Simulation summary

G0W0@ωB97X-D3(BJ)//ωB97X-D3(BJ) predicts that gaseous WCl2 (name: tungsten dichloride) (remark: not checked against measurements; a ground state's spin is unsure) has a binding energy of occupied level 7 counted down from the HOMO, degenerate levels counted once of 13.9 eV, a binding energy of occupied level 8 counted down from the HOMO, degenerate levels counted once of 14.2 eV, a binding energy of occupied level 9 counted down from the HOMO, degenerate levels counted once of 24.6 eV and a binding energy of occupied level 10 counted down from the HOMO, degenerate levels counted once of 24.9 eV.

G0W0@ωB97X-D3(BJ)//ωB97X-D3(BJ) gives gaseous Hf(NMe2)2(OH)2 (name: bis(dimethylamido)dihydroxohafnium) (remark: not checked against measurements) a binding energy of occupied level 7 counted down from the HOMO, degenerate levels counted once of 12.1 eV, a binding energy of occupied level 8 counted down from the HOMO, degenerate levels counted once of 12.8 eV, a binding energy of occupied level 9 counted down from the HOMO, degenerate levels counted once of 13.6 eV, a binding energy of occupied level 10 counted down from the HOMO, degenerate levels counted once of 14.8 eV, a binding energy of occupied level 11 counted down from the HOMO, degenerate levels counted once of 15.2 eV and a binding energy of occupied level 12 counted down from the HOMO, degenerate levels counted once of 15.5 eV.

G0W0@ωB97X-D3(BJ)//ωB97X-D3(BJ) predicts that gaseous S(O)H (name: hydridooxosulfur) (remark: not checked against measurements) has a binding energy of occupied level 7 counted down from the HOMO, degenerate levels counted once of 16.3 eV, a binding energy of occupied level 8 counted down from the HOMO, degenerate levels counted once of 16.7 eV, a binding energy of occupied level 9 counted down from the HOMO, degenerate levels counted once of 22.0 eV, a binding energy of occupied level 10 counted down from the HOMO, degenerate levels counted once of 22.9 eV, a binding energy of occupied level 11 counted down from the HOMO, degenerate levels counted once of 31.8 eV and a binding energy of occupied level 12 counted down from the HOMO, degenerate levels counted once of 32.7 eV.

G0W0@ωB97X-D3(BJ)//ωB97X-D3(BJ) gives gaseous SiMe3(NiPr2) (name: (diisopropylamino)trimethylsilane) a binding energy of occupied level 7 counted down from the HOMO, degenerate levels counted once of 12.8 eV, a binding energy of occupied level 8 counted down from the HOMO, degenerate levels counted once of 13.4 eV, a binding energy of occupied level 9 counted down from the HOMO, degenerate levels counted once of 13.6 eV, a binding energy of occupied level 10 counted down from the HOMO, degenerate levels counted once of 14.2 eV, a binding energy of occupied level 11 counted down from the HOMO, degenerate levels counted once of 14.4 eV and a binding energy of occupied level 12 counted down from the HOMO, degenerate levels counted once of 14.8 eV.

G0W0@ωB97X-D3(BJ)//ωB97X-D3(BJ) gives gaseous NbF5(NMe3) (name: pentafluoro(trimethylamine)niobium) (remark: not checked against measurements) a binding energy of occupied level 7 counted down from the HOMO, degenerate levels counted once of 15.0 eV, a binding energy of occupied level 8 counted down from the HOMO, degenerate levels counted once of 15.1 eV, a binding energy of occupied level 9 counted down from the HOMO, degenerate levels counted once of 15.4 eV, a binding energy of occupied level 10 counted down from the HOMO, degenerate levels counted once of 15.9 eV, a binding energy of occupied level 11 counted down from the HOMO, degenerate levels counted once of 16.3 eV and a binding energy of occupied level 12 counted down from the HOMO, degenerate levels counted once of 16.6 eV.

G0W0@ωB97X-D3(BJ)//ωB97X-D3(BJ) predicts that gaseous RuCp(CO)2 (name: dicarbonyl(cyclopentadienyl)ruthenium) (remark: not checked against measurements) has a binding energy of occupied level 7 counted down from the HOMO, degenerate levels counted once of 9.9 eV, a binding energy of occupied level 8 counted down from the HOMO, degenerate levels counted once of 10.1 eV, a binding energy of occupied level 9 counted down from the HOMO, degenerate levels counted once of 10.7 eV, a binding energy of occupied level 10 counted down from the HOMO, degenerate levels counted once of 13.3 eV, a binding energy of occupied level 11 counted down from the HOMO, degenerate levels counted once of 13.6 eV and a binding energy of occupied level 12 counted down from the HOMO, degenerate levels counted once of 14.1 eV.

G0W0@ωB97X-D3(BJ)//ωB97X-D3(BJ) predicts that gaseous OsOF3 (name: trifluorooxoosmium) (remark: not checked against measurements) has a binding energy of occupied level 7 counted down from the HOMO, degenerate levels counted once of 15.8 eV, a binding energy of occupied level 8 counted down from the HOMO, degenerate levels counted once of 16.1 eV, a binding energy of occupied level 9 counted down from the HOMO, degenerate levels counted once of 16.4 eV, a binding energy of occupied level 10 counted down from the HOMO, degenerate levels counted once of 17.1 eV, a binding energy of occupied level 11 counted down from the HOMO, degenerate levels counted once of 17.2 eV and a binding energy of occupied level 12 counted down from the HOMO, degenerate levels counted once of 17.4 eV.

G0W0@ωB97X-D3(BJ)//ωB97X-D3(BJ) gives gaseous Al(vinyl)2 (name: divinylaluminium) (remark: not checked against measurements) a binding energy of occupied level 7 counted down from the HOMO, degenerate levels counted once of 12.4 eV, a binding energy of occupied level 8 counted down from the HOMO, degenerate levels counted once of 13.8 eV, a binding energy of occupied level 9 counted down from the HOMO, degenerate levels counted once of 14.3 eV, a binding energy of occupied level 10 counted down from the HOMO, degenerate levels counted once of 15.7 eV, a binding energy of occupied level 11 counted down from the HOMO, degenerate levels counted once of 15.8 eV and a binding energy of occupied level 12 counted down from the HOMO, degenerate levels counted once of 18.8 eV.

G0W0@ωB97X-D3(BJ)//ωB97X-D3(BJ) predicts that gaseous TaO(OMe) (name: methoxooxotantalum) (remark: not checked against measurements; spin-contaminated) has a binding energy of occupied level 7 counted down from the HOMO, degenerate levels counted once of 16.3 eV, a binding energy of occupied level 8 counted down from the HOMO, degenerate levels counted once of 16.6 eV, a binding energy of occupied level 9 counted down from the HOMO, degenerate levels counted once of 22.9 eV, a binding energy of occupied level 10 counted down from the HOMO, degenerate levels counted once of 27.3 eV and a binding energy of occupied level 11 counted down from the HOMO, degenerate levels counted once of 31.3 eV.

G0W0@ωB97X-D3(BJ)//ωB97X-D3(BJ) predicts that gaseous SnH2(CF3) (name: dihydrido(trifluoromethyl)tin) (remark: not checked against measurements) has a binding energy of occupied level 7 counted down from the HOMO, degenerate levels counted once of 15.6 eV, a binding energy of occupied level 8 counted down from the HOMO, degenerate levels counted once of 16.2 eV, a binding energy of occupied level 9 counted down from the HOMO, degenerate levels counted once of 16.6 eV, a binding energy of occupied level 10 counted down from the HOMO, degenerate levels counted once of 16.7 eV, a binding energy of occupied level 11 counted down from the HOMO, degenerate levels counted once of 19.5 eV and a binding energy of occupied level 12 counted down from the HOMO, degenerate levels counted once of 19.5 eV.

G0W0@ωB97X-D3(BJ)//ωB97X-D3(BJ) gives gaseous TaCl3Br2 (name: dibromotrichlorotantalum) (remark: not checked against measurements) a binding energy of occupied level 7 counted down from the HOMO, degenerate levels counted once of 12.9 eV, a binding energy of occupied level 8 counted down from the HOMO, degenerate levels counted once of 13.0 eV, a binding energy of occupied level 9 counted down from the HOMO, degenerate levels counted once of 13.5 eV, a binding energy of occupied level 10 counted down from the HOMO, degenerate levels counted once of 13.5 eV, a binding energy of occupied level 11 counted down from the HOMO, degenerate levels counted once of 13.9 eV and a binding energy of occupied level 12 counted down from the HOMO, degenerate levels counted once of 14.3 eV.

G0W0@ωB97X-D3(BJ)//ωB97X-D3(BJ) gives gaseous Si(SiH3)2 (name: bis(silyl)silicon) a binding energy of occupied level 7 counted down from the HOMO, degenerate levels counted once of 18.7 eV.

G0W0@ωB97X-D3(BJ)//ωB97X-D3(BJ) gives gaseous SnMe(NH2)2 (name: diamido(methyl)tin) (remark: not checked against measurements) a binding energy of occupied level 7 counted down from the HOMO, degenerate levels counted once of 11.4 eV, a binding energy of occupied level 8 counted down from the HOMO, degenerate levels counted once of 12.4 eV, a binding energy of occupied level 9 counted down from the HOMO, degenerate levels counted once of 14.2 eV, a binding energy of occupied level 10 counted down from the HOMO, degenerate levels counted once of 15.7 eV, a binding energy of occupied level 11 counted down from the HOMO, degenerate levels counted once of 15.8 eV and a binding energy of occupied level 12 counted down from the HOMO, degenerate levels counted once of 15.9 eV.

G0W0@ωB97X-D3(BJ)//ωB97X-D3(BJ) gives gaseous TaO(NH2) (name: amidooxotantalum) (remark: not checked against measurements; spin-contaminated) a binding energy of occupied level 7 counted down from the HOMO, degenerate levels counted once of 26.9 eV and a binding energy of occupied level 8 counted down from the HOMO, degenerate levels counted once of 27.3 eV.

G0W0@ωB97X-D3(BJ)//ωB97X-D3(BJ) predicts that gaseous Mo(C2H4)(CO) (name: carbonyl(ethylene)molybdenum) (remark: not checked against measurements; a ground state's spin is unsure) has a binding energy of occupied level 7 counted down from the HOMO, degenerate levels counted once of 13.9 eV, a binding energy of occupied level 8 counted down from the HOMO, degenerate levels counted once of 14.9 eV, a binding energy of occupied level 9 counted down from the HOMO, degenerate levels counted once of 15.4 eV, a binding energy of occupied level 10 counted down from the HOMO, degenerate levels counted once of 15.5 eV, a binding energy of occupied level 11 counted down from the HOMO, degenerate levels counted once of 16.0 eV and a binding energy of occupied level 12 counted down from the HOMO, degenerate levels counted once of 16.2 eV.

G0W0@ωB97X-D3(BJ)//ωB97X-D3(BJ) gives gaseous AlMePh (name: methyl(phenyl)aluminium) (remark: not checked against measurements) a binding energy of occupied level 7 counted down from the HOMO, degenerate levels counted once of 12.4 eV, a binding energy of occupied level 8 counted down from the HOMO, degenerate levels counted once of 12.5 eV, a binding energy of occupied level 9 counted down from the HOMO, degenerate levels counted once of 13.8 eV, a binding energy of occupied level 10 counted down from the HOMO, degenerate levels counted once of 14.0 eV, a binding energy of occupied level 11 counted down from the HOMO, degenerate levels counted once of 14.4 eV and a binding energy of occupied level 12 counted down from the HOMO, degenerate levels counted once of 14.8 eV.

G0W0@ωB97X-D3(BJ)//ωB97X-D3(BJ) predicts that gaseous HfHF2 (name: difluorohydridohafnium) (remark: not checked against measurements) has a binding energy of occupied level 7 counted down from the HOMO, degenerate levels counted once of 35.5 eV and a binding energy of occupied level 8 counted down from the HOMO, degenerate levels counted once of 36.2 eV.

G0W0@ωB97X-D3(BJ)//ωB97X-D3(BJ) gives gaseous Si(CF3)Cl3 (name: trichloro(trifluoromethyl)silane) a binding energy of occupied level 7 counted down from the HOMO, degenerate levels counted once of 15.5 eV, a binding energy of occupied level 8 counted down from the HOMO, degenerate levels counted once of 16.0 eV, a binding energy of occupied level 9 counted down from the HOMO, degenerate levels counted once of 17.1 eV and a binding energy of occupied level 10 counted down from the HOMO, degenerate levels counted once of 17.8 eV.

G0W0@ωB97X-D3(BJ)//ωB97X-D3(BJ) predicts that gaseous Ru(CO) (name: carbonylruthenium) (remark: not checked against measurements) has a binding energy of occupied level 7 counted down from the HOMO, degenerate levels counted once of 33.2 eV.

G0W0@ωB97X-D3(BJ)//ωB97X-D3(BJ) gives gaseous AlH(NEtMe) (name: (ethylmethylamido)hydridoaluminium) (remark: not checked against measurements) a binding energy of occupied level 7 counted down from the HOMO, degenerate levels counted once of 12.8 eV, a binding energy of occupied level 8 counted down from the HOMO, degenerate levels counted once of 13.2 eV, a binding energy of occupied level 9 counted down from the HOMO, degenerate levels counted once of 13.6 eV, a binding energy of occupied level 10 counted down from the HOMO, degenerate levels counted once of 14.5 eV, a binding energy of occupied level 11 counted down from the HOMO, degenerate levels counted once of 15.6 eV and a binding energy of occupied level 12 counted down from the HOMO, degenerate levels counted once of 16.0 eV.

G0W0@ωB97X-D3(BJ)//ωB97X-D3(BJ) predicts that gaseous SH(NEt2) (name: (diethylamido)hydridosulfur) has a binding energy of occupied level 7 counted down from the HOMO, degenerate levels counted once of 13.6 eV, a binding energy of occupied level 8 counted down from the HOMO, degenerate levels counted once of 14.4 eV, a binding energy of occupied level 9 counted down from the HOMO, degenerate levels counted once of 15.4 eV, a binding energy of occupied level 10 counted down from the HOMO, degenerate levels counted once of 15.4 eV, a binding energy of occupied level 11 counted down from the HOMO, degenerate levels counted once of 16.3 eV and a binding energy of occupied level 12 counted down from the HOMO, degenerate levels counted once of 16.4 eV.

G0W0@ωB97X-D3(BJ)//ωB97X-D3(BJ) gives gaseous BMe(OtBu) (name: (tert-butoxo)(methyl)boron) (remark: not checked against measurements) a binding energy of occupied level 7 counted down from the HOMO, degenerate levels counted once of 13.4 eV, a binding energy of occupied level 8 counted down from the HOMO, degenerate levels counted once of 13.4 eV, a binding energy of occupied level 9 counted down from the HOMO, degenerate levels counted once of 14.0 eV, a binding energy of occupied level 10 counted down from the HOMO, degenerate levels counted once of 14.3 eV, a binding energy of occupied level 11 counted down from the HOMO, degenerate levels counted once of 14.3 eV and a binding energy of occupied level 12 counted down from the HOMO, degenerate levels counted once of 14.7 eV.

G0W0@ωB97X-D3(BJ)//ωB97X-D3(BJ) predicts that gaseous TiCl3(acac) (name: (acetylacetonato)trichlorotitanium) (remark: not checked against measurements) has a binding energy of occupied level 7 counted down from the HOMO, degenerate levels counted once of 12.0 eV, a binding energy of occupied level 8 counted down from the HOMO, degenerate levels counted once of 12.4 eV, a binding energy of occupied level 9 counted down from the HOMO, degenerate levels counted once of 12.4 eV, a binding energy of occupied level 10 counted down from the HOMO, degenerate levels counted once of 12.7 eV, a binding energy of occupied level 11 counted down from the HOMO, degenerate levels counted once of 12.8 eV and a binding energy of occupied level 12 counted down from the HOMO, degenerate levels counted once of 13.6 eV.

G0W0@ωB97X-D3(BJ)//ωB97X-D3(BJ) gives gaseous VO(OEt)3 (name: triethoxooxovanadium) (remark: not checked against measurements) a binding energy of occupied level 7 counted down from the HOMO, degenerate levels counted once of 13.5 eV, a binding energy of occupied level 8 counted down from the HOMO, degenerate levels counted once of 13.6 eV, a binding energy of occupied level 9 counted down from the HOMO, degenerate levels counted once of 14.5 eV, a binding energy of occupied level 10 counted down from the HOMO, degenerate levels counted once of 14.6 eV, a binding energy of occupied level 11 counted down from the HOMO, degenerate levels counted once of 15.9 eV and a binding energy of occupied level 12 counted down from the HOMO, degenerate levels counted once of 16.3 eV.

G0W0@ωB97X-D3(BJ)//ωB97X-D3(BJ) gives gaseous Hf(NMe2)3(OiPr) (name: tris(dimethylamido)(isopropoxo)hafnium) (remark: not checked against measurements) a binding energy of occupied level 7 counted down from the HOMO, degenerate levels counted once of 13.6 eV, a binding energy of occupied level 8 counted down from the HOMO, degenerate levels counted once of 14.7 eV, a binding energy of occupied level 9 counted down from the HOMO, degenerate levels counted once of 15.2 eV, a binding energy of occupied level 10 counted down from the HOMO, degenerate levels counted once of 15.3 eV, a binding energy of occupied level 11 counted down from the HOMO, degenerate levels counted once of 15.7 eV and a binding energy of occupied level 12 counted down from the HOMO, degenerate levels counted once of 16.0 eV.

G0W0@ωB97X-D3(BJ)//ωB97X-D3(BJ) predicts that gaseous GeFI2 (name: fluorodiiodogermyl radical) (remark: not checked against measurements) has a binding energy of occupied level 7 counted down from the HOMO, degenerate levels counted once of 11.6 eV, a binding energy of occupied level 8 counted down from the HOMO, degenerate levels counted once of 12.1 eV, a binding energy of occupied level 9 counted down from the HOMO, degenerate levels counted once of 14.1 eV, a binding energy of occupied level 10 counted down from the HOMO, degenerate levels counted once of 14.7 eV, a binding energy of occupied level 11 counted down from the HOMO, degenerate levels counted once of 15.0 eV and a binding energy of occupied level 12 counted down from the HOMO, degenerate levels counted once of 17.6 eV.

G0W0@ωB97X-D3(BJ)//ωB97X-D3(BJ) predicts that gaseous Ir(MeCp)(CO)2 (name: dicarbonyl(methylcyclopentadienyl)iridium) (remark: not checked against measurements) has a binding energy of occupied level 7 counted down from the HOMO, degenerate levels counted once of 13.1 eV, a binding energy of occupied level 8 counted down from the HOMO, degenerate levels counted once of 13.4 eV, a binding energy of occupied level 9 counted down from the HOMO, degenerate levels counted once of 13.4 eV, a binding energy of occupied level 10 counted down from the HOMO, degenerate levels counted once of 14.0 eV, a binding energy of occupied level 11 counted down from the HOMO, degenerate levels counted once of 14.6 eV and a binding energy of occupied level 12 counted down from the HOMO, degenerate levels counted once of 14.8 eV.

G0W0@ωB97X-D3(BJ)//ωB97X-D3(BJ) gives gaseous WHCl5 (name: pentachlorohydridotungsten) (remark: not checked against measurements) a binding energy of occupied level 7 counted down from the HOMO, degenerate levels counted once of 14.7 eV, a binding energy of occupied level 8 counted down from the HOMO, degenerate levels counted once of 15.0 eV, a binding energy of occupied level 9 counted down from the HOMO, degenerate levels counted once of 15.5 eV, a binding energy of occupied level 10 counted down from the HOMO, degenerate levels counted once of 25.1 eV, a binding energy of occupied level 11 counted down from the HOMO, degenerate levels counted once of 25.6 eV and a binding energy of occupied level 12 counted down from the HOMO, degenerate levels counted once of 26.1 eV.

G0W0@ωB97X-D3(BJ)//ωB97X-D3(BJ) gives gaseous IrCp(CO)(thf) (name: carbonyl(cyclopentadienyl)(tetrahydrofuran)iridium) (remark: not checked against measurements) a binding energy of occupied level 7 counted down from the HOMO, degenerate levels counted once of 11.4 eV, a binding energy of occupied level 8 counted down from the HOMO, degenerate levels counted once of 12.6 eV, a binding energy of occupied level 9 counted down from the HOMO, degenerate levels counted once of 12.9 eV, a binding energy of occupied level 10 counted down from the HOMO, degenerate levels counted once of 13.1 eV, a binding energy of occupied level 11 counted down from the HOMO, degenerate levels counted once of 13.4 eV and a binding energy of occupied level 12 counted down from the HOMO, degenerate levels counted once of 13.8 eV.

G0W0@ωB97X-D3(BJ)//ωB97X-D3(BJ) predicts that gaseous Ir(NH2)2 (name: diamidoiridium) (remark: not checked against measurements) has a binding energy of occupied level 7 counted down from the HOMO, degenerate levels counted once of 10.0 eV, a binding energy of occupied level 8 counted down from the HOMO, degenerate levels counted once of 11.4 eV, a binding energy of occupied level 9 counted down from the HOMO, degenerate levels counted once of 12.8 eV, a binding energy of occupied level 10 counted down from the HOMO, degenerate levels counted once of 15.9 eV, a binding energy of occupied level 11 counted down from the HOMO, degenerate levels counted once of 16.6 eV and a binding energy of occupied level 12 counted down from the HOMO, degenerate levels counted once of 26.3 eV.

G0W0@ωB97X-D3(BJ)//ωB97X-D3(BJ) predicts that gaseous BrO2 (name: bromine dioxide) (remark: not checked against measurements) has a binding energy of occupied level 7 counted down from the HOMO, degenerate levels counted once of 16.3 eV, a binding energy of occupied level 8 counted down from the HOMO, degenerate levels counted once of 16.5 eV, a binding energy of occupied level 9 counted down from the HOMO, degenerate levels counted once of 16.7 eV, a binding energy of occupied level 10 counted down from the HOMO, degenerate levels counted once of 16.8 eV, a binding energy of occupied level 11 counted down from the HOMO, degenerate levels counted once of 23.1 eV and a binding energy of occupied level 12 counted down from the HOMO, degenerate levels counted once of 24.0 eV.

G0W0@ωB97X-D3(BJ)//ωB97X-D3(BJ) predicts that gaseous SiH3(NiPr2) (name: (diisopropylamino)silane (DIPAS)) has a binding energy of occupied level 7 counted down from the HOMO, degenerate levels counted once of 13.4 eV, a binding energy of occupied level 8 counted down from the HOMO, degenerate levels counted once of 13.7 eV, a binding energy of occupied level 9 counted down from the HOMO, degenerate levels counted once of 14.2 eV, a binding energy of occupied level 10 counted down from the HOMO, degenerate levels counted once of 14.8 eV, a binding energy of occupied level 11 counted down from the HOMO, degenerate levels counted once of 15.0 eV and a binding energy of occupied level 12 counted down from the HOMO, degenerate levels counted once of 15.7 eV.